Simulation summary

isolated P⁰–Tl⁰ atom pair, lowest electronic state found, spin-unrestricted by scalar-relativistic MP2 (remark: unlike r2SCAN's) -> net unpaired electron count at an internuclear distance of 0.5 Å 0.00, net unpaired electron count at an internuclear distance of 0.6 Å 2, net unpaired electron count at an internuclear distance of 2 Å 0.00
an isolated pair of neutral Se and Ru atoms, lowest electronic state found, spin-unrestricted by scalar-relativistic Hartree-Fock (remark: unlike r2SCAN's) -> net unpaired electron count at an internuclear distance of 1 Å 4, net unpaired electron count at an internuclear distance of 1.3 Å 2, net unpaired electron count at an internuclear distance of 1.4 Å 4, net unpaired electron count at an internuclear distance of 1.5 Å 4, net unpaired electron count at an internuclear distance of 1.6 Å 4
isolated Te⁰–Bi⁰ atom pair, lowest electronic state found, spin-unrestricted by scalar-relativistic r²SCAN -> net unpaired electron count at an internuclear distance of 1.5 Å 1, net unpaired electron count at an internuclear distance of 1.6 Å 1, net unpaired electron count at an internuclear distance of 1.8 Å 1, net unpaired electron count at an internuclear distance of 2 Å 1, net unpaired electron count at an internuclear distance of 2.2 Å 1, net unpaired electron count at an internuclear distance of 2.4 Å 1
an isolated pair of neutral Nb and Au atoms, lowest electronic state found, spin-unrestricted by scalar-relativistic MP2 (remark: unlike r2SCAN's) -> net unpaired electron count at an internuclear distance of 0.35 Å 0.00
isolated Ne⁰–Tl⁰ atom pair, lowest electronic state found, spin-unrestricted by scalar-relativistic CCSD(T) (remark: unlike r2SCAN's) -> net unpaired electron count at an internuclear distance of 0.9 Å 1, net unpaired electron count at an internuclear distance of 1.1 Å 1
isolated Be⁰–Re⁰ atom pair, lowest electronic state found, spin-unrestricted by scalar-relativistic Hartree-Fock (remark: unlike r2SCAN's) -> net unpaired electron count at an internuclear distance of 0.9 Å 3, net unpaired electron count at an internuclear distance of 1 Å 3
isolated Sr⁰–Xe⁰ atom pair, lowest electronic state found, spin-unrestricted by scalar-relativistic r²SCAN (remark: spin-contaminated, so the true ground state's may differ) -> net unpaired electron count at an internuclear distance of 1.3 Å 0.00, net unpaired electron count at an internuclear distance of 1.4 Å 2
isolated Ne⁰–Cr⁰ atom pair, lowest electronic state found, spin-unrestricted by scalar-relativistic CCSD(T) (remark: unlike r2SCAN's) -> net unpaired electron count at an internuclear distance of 1.6 Å 4
isolated He⁰–Ti⁰ atom pair, lowest electronic state found, spin-unrestricted by scalar-relativistic PBE0 (remark: unlike r2SCAN's) -> net unpaired electron count at an internuclear distance of 0.3 Å 2, net unpaired electron count at an internuclear distance of 0.35 Å 2, net unpaired electron count at an internuclear distance of 1.1 Å 2, net unpaired electron count at an internuclear distance of 1.2 Å 2
isolated Rb⁰–Cd⁰ atom pair, lowest electronic state found, spin-unrestricted by scalar-relativistic r²SCAN -> net unpaired electron count at an internuclear distance of 0.7 Å 3, net unpaired electron count at an internuclear distance of 0.8 Å 1, net unpaired electron count at an internuclear distance of 0.9 Å 1, net unpaired electron count at an internuclear distance of 1 Å 1, net unpaired electron count at an internuclear distance of 1.1 Å 1, net unpaired electron count at an internuclear distance of 1.2 Å 1
an isolated pair of neutral Be and Ir atoms, lowest electronic state found, spin-unrestricted by scalar-relativistic r²SCAN -> net unpaired electron count at an internuclear distance of 1 Å 1, net unpaired electron count at an internuclear distance of 1.1 Å 1, net unpaired electron count at an internuclear distance of 1.2 Å 1, net unpaired electron count at an internuclear distance of 1.3 Å 1, net unpaired electron count at an internuclear distance of 1.4 Å 1, net unpaired electron count at an internuclear distance of 1.5 Å 1
isolated Y⁰–Nb⁰ atom pair, lowest electronic state found, spin-unrestricted by scalar-relativistic CCSD(T) (remark: less sure, as one determinant describes the pair poorly; unlike r2SCAN's) -> net unpaired electron count at an internuclear distance of 1.8 Å 2
isolated Mg⁰–Zr⁰ atom pair, lowest electronic state found, spin-unrestricted by scalar-relativistic ωB97M-V (remark: unlike r2SCAN's) -> net unpaired electron count at an internuclear distance of 1 Å 0.00, net unpaired electron count at an internuclear distance of 1.4 Å 0.00, net unpaired electron count at an internuclear distance of 1.5 Å 0.00, net unpaired electron count at an internuclear distance of 1.8 Å 0.00
an isolated pair of neutral La and Pt atoms, lowest electronic state found, spin-unrestricted by scalar-relativistic r²SCAN -> net unpaired electron count at an internuclear distance of 1 Å 1, net unpaired electron count at an internuclear distance of 1.1 Å 1, net unpaired electron count at an internuclear distance of 1.2 Å 1, net unpaired electron count at an internuclear distance of 1.3 Å 1, net unpaired electron count at an internuclear distance of 1.4 Å 1, net unpaired electron count at an internuclear distance of 1.5 Å 1
an isolated pair of neutral Na and Xe atoms, lowest electronic state found, spin-unrestricted by scalar-relativistic r²SCAN -> net unpaired electron count at an internuclear distance of 0.2 Å 1, net unpaired electron count at an internuclear distance of 0.25 Å 1, net unpaired electron count at an internuclear distance of 0.3 Å 1, net unpaired electron count at an internuclear distance of 0.4 Å 3, net unpaired electron count at an internuclear distance of 0.45 Å 3, net unpaired electron count at an internuclear distance of 0.5 Å 3
isolated Ti⁰–Ag⁰ atom pair, lowest electronic state found, spin-unrestricted by scalar-relativistic r²SCAN -> net unpaired electron count at an internuclear distance of 0.6 Å 3, net unpaired electron count at an internuclear distance of 0.7 Å 3, net unpaired electron count at an internuclear distance of 0.8 Å 3, net unpaired electron count at an internuclear distance of 0.9 Å 3, net unpaired electron count at an internuclear distance of 1 Å 3, net unpaired electron count at an internuclear distance of 1.1 Å 3
single gas-phase pair of neutral Re atoms, lowest electronic state found, spin-unrestricted by scalar-relativistic Hartree-Fock (remark: unlike r2SCAN's) -> net unpaired electron count at an internuclear distance of 0.45 Å 0.00, net unpaired electron count at an internuclear distance of 0.9 Å 4, net unpaired electron count at an internuclear distance of 1 Å 4, net unpaired electron count at an internuclear distance of 1.1 Å 4, net unpaired electron count at an internuclear distance of 1.2 Å 4, net unpaired electron count at an internuclear distance of 1.3 Å 2
isolated Kr⁰–Hg⁰ atom pair, lowest electronic state found, spin-unrestricted by scalar-relativistic ωB97M-V (remark: unlike r2SCAN's) -> net unpaired electron count at an internuclear distance of 0.35 Å 2, net unpaired electron count at an internuclear distance of 0.45 Å 2, net unpaired electron count at an internuclear distance of 0.7 Å 0.00
isolated V⁰–Hf⁰ atom pair, lowest electronic state found, spin-unrestricted by scalar-relativistic ωB97M-V (remark: unlike r2SCAN's) -> net unpaired electron count at an internuclear distance of 1.5 Å 3
isolated Pd⁰–Hf⁰ atom pair, lowest electronic state found, spin-unrestricted by scalar-relativistic MP2 (remark: unlike r2SCAN's) -> net unpaired electron count at an internuclear distance of 1.4 Å 0.00, net unpaired electron count at an internuclear distance of 1.5 Å 0.00, net unpaired electron count at an internuclear distance of 1.6 Å 0.00, net unpaired electron count at an internuclear distance of 1.8 Å 0.00, net unpaired electron count at an internuclear distance of 2 Å 0.00, net unpaired electron count at an internuclear distance of 2.2 Å 0.00
isolated Zr⁰–Xe⁰ atom pair, lowest electronic state found, spin-unrestricted by scalar-relativistic CCSD(T) (remark: unlike r2SCAN's) -> net unpaired electron count at an internuclear distance of 3.25 Å 2
isolated Al⁰–Ar⁰ atom pair, lowest electronic state found, spin-unrestricted by scalar-relativistic r²SCAN -> net unpaired electron count at an internuclear distance of 1.5 Å 1, net unpaired electron count at an internuclear distance of 1.6 Å 1, net unpaired electron count at an internuclear distance of 1.8 Å 1, net unpaired electron count at an internuclear distance of 2 Å 1, net unpaired electron count at an internuclear distance of 2.2 Å 1, net unpaired electron count at an internuclear distance of 2.4 Å 1
isolated S⁰–Cl⁰ atom pair, lowest electronic state found, spin-unrestricted by scalar-relativistic r²SCAN -> net unpaired electron count at an internuclear distance of 0.15 Å 1, net unpaired electron count at an internuclear distance of 0.2 Å 1, net unpaired electron count at an internuclear distance of 0.25 Å 1, net unpaired electron count at an internuclear distance of 0.3 Å 1, net unpaired electron count at an internuclear distance of 0.35 Å 1, net unpaired electron count at an internuclear distance of 0.4 Å 1
an isolated pair of neutral Ne and Os atoms, lowest electronic state found, spin-unrestricted by scalar-relativistic r²SCAN -> net unpaired electron count at an internuclear distance of 2 Å 4, net unpaired electron count at an internuclear distance of 2.2 Å 4, net unpaired electron count at an internuclear distance of 2.4 Å 4, net unpaired electron count at an internuclear distance of 2.6 Å 4, net unpaired electron count at an internuclear distance of 2.8 Å 4, net unpaired electron count at an internuclear distance of 3 Å 4